G0W0 from r2SCAN gives Ca$_{2}$O$_{8}$Ti$_{3}$ in No. 12 an offset of the lowest direct bandgap above the fundamental bandgap in one-shot GW before excitonic corrections of 0.18 eV.

Experimentally, FeO (wüstite, NaCl type, Fm-3m) has a density of 5.7 g/cm³ (iron-deficient Fe1-xO). r2SCAN+U predicts that ferrous oxide (FeO) in No. 142 has a mass density of 4.95 g cm⁻³ and an energy above the convex hull of competing phases of 63 meV atom⁻¹.